{"compound": "tetragonal Ti₄FeRh(110) surface", "space_group": "No. 123", "system": "thickness t = 4.2 Å", "method": "r²SCAN", "remark": "doubtful", "N(E) within ~0.2 eV of EF [states/eV per atom]": 1.258}
{"compound": "MnFe6Ge6", "space_group": "P6/mmm", "system": "(10-11) surface, 3.8 Å film", "method": "r²SCAN", "total magnetic moment per atom [μ_B/atom]": 1.39}
{"compound": "In2S3", "space_group": "Cmc21", "system": "sheet, 1 layer", "method": "rVV10", "CBM effective mass [mₑ]": 0.25}
{"compound": "AlB2-type TaB2", "space_group": "P6/mmm", "system": "Ce substituting for Ta, 25% Ce", "method": "r²SCAN", "N(E) within ~0.4 eV of EF [states/eV per atom]": 0.381}
{"compound": "Fe₃Al (triiron aluminide)", "system": "(10-10)-oriented slab, thickness ≈ 9 Å, indexed as {10-10} in the underlying hexagonal cell, Ni substituted for the outermost Fe", "method": "r²SCAN", "theoretical E_gap [eV]": 0.00}
{"compound": "Ba2SeTe", "space_group": "Pmmn", "method": "DD-RSH-CAM", "theoretical E_gap [eV]": 2.83}
{"compound": "orthorhombic Rb₂AgTaS₄(010) surface", "space_group": "No. 70", "system": "thickness t = 13.5 Å", "method": "HSE06", "ionization potential (IP) [eV]": 5.43}
{"compound": "orthorhombic In₂GaP₂Sb", "space_group": "No. 44", "system": "silicon substitutional on gallium, 1 out of 5", "method": "SG4", "remark": "doubtful: it includes the strain energy of another functional's geometry", "substitution energy [eV]": 1.13}
{"compound": "rhombohedral Cd₃ZnSe₂Te₂", "space_group": "No. 160", "system": "neutral selenium vacancy defect (site 1 of 2), 32-atom supercell", "method": "DD-r2SCANH", "theoretical maximum gap around the Fermi energy [eV]": 1.312, "theoretical occupied-unoccupied gap [eV]": 1.312}
{"compound": "orthorhombic CuAlSTe", "space_group": "No. 24", "system": "arsenic substitutional on sulfur, 1 out of 8", "method": "GGA-PBEsol", "theoretical maximum gap around the Fermi energy [eV]": 0.648, "theoretical occupied-unoccupied gap [eV]": 0.000}
{"compound": "monoclinic Ga₂Al₃AsSb₄", "space_group": "No. 8", "method": "PET-OMat-S (machine-learned potential)", "bulk modulus B0 [GPa]": 49}
{"compound": "orthorhombic Au₃Sb₂(010) surface", "space_group": "No. 72", "system": "thickness t = 5.7 Å", "method": "LDA", "electron work function [eV]": 4.78}
{"compound": "tetragonal Sr₂Zn₄InAl₃", "space_group": "No. 115", "method": "HSE03", "N(E) within ~0.4 eV of EF [states/eV per atom]": 0.340}
{"compound": "rhombohedral Zr₂ZnGa₃", "space_group": "No. 166", "system": "neutral oxygen interstitial, 24-atom supercell", "method": "GGA-PBEsol", "N(E) within ~0.4 eV of EF [states/eV per atom]": 0.429}
{"compound": "rhombohedral BaSiF₆ (barium silicofluoride)", "space_group": "No. 166", "system": "(11-20) facet, thickness t = 14.4 Å", "method": "HSEsol+SOC", "E_vac − E_CBM [eV]": 1.09}
{"compound": "Cs2CdGeTe4", "space_group": "I-42m", "system": "(100) surface, 18.0 Å film", "method": "LDA", "ionization potential (IP) [eV]": 5.30}